Calculated properties

With DFT-LDA, we obtain for lithium yttrium tantalum oxide (Li<sub>4</sub>YTaO<sub>6</sub>) [C2, monoclinic] (remark: doubtful: it includes the strain energy of another functional's geometry) an energy of formation of -3.0 eV/atom. Calculations on BaSr<sub>2</sub>MgSi<sub>2</sub>O<sub>8</sub> [P-3m1, trigonal] with PW91 (remark: doubtful: it includes the strain energy of another functional's geometry) yield an energy of formation of -3.0 eV/atom. With r²SCAN+SOC, we obtain for the Ti-W compound TiW<sub>3</sub> [Ama2, orthorhombic] (remark: doubtful: it includes the strain energy of another functional's geometry) an energy of formation of 0.1 eV/atom. With GGA-PBEsol, we obtain for rubidium thallium telluride (RbTlTe) [Pnma, orthorhombic] an energy of formation of -0.6 eV/atom. Calculations on Zn<sub>4</sub>HfSiO<sub>8</sub> [I-4, tetragonal] with r²SCAN yield an energy of formation of -2.3 eV/atom. Calculations on ordered WS<sub>1.5</sub>Se<sub>0.5</sub> [P3m1, trigonal] with vdW-DF-C09 yield an energy of formation of -1.0 eV/atom. With r²SCAN, we obtain for the Au-Cu-Ti compound AuCu<sub>2</sub>Ti [F-43m, cubic] (remark: doubtful: it includes the strain energy of another functional's geometry) an energy of formation of -0.2 eV/atom. Calculations on Ge<sub>2</sub>Sb<sub>2</sub>S<sub>5</sub> [Cm, monoclinic] with GGA-PBEsol yield an energy of formation of -0.3 eV/atom.